{"compound": "Ga2GeBi(110) slab", "space_group": "I-42d, no. 122", "system": "film thickness 8.5 Å", "method": "DFT (PBEsol)", "calculated electronic band gap [eV]": 0.0}